Calculated properties

DFT (PBEsol) gives PdRh$_{2}$Zn (I$\bar{4}$m2, tetragonal) a resistivity at 300 K of 31 μΩ cm. DFT (PBEsol) gives NbTiAl$_{10}$ (P312, trigonal) a resistivity at 300 K of 65 μΩ cm.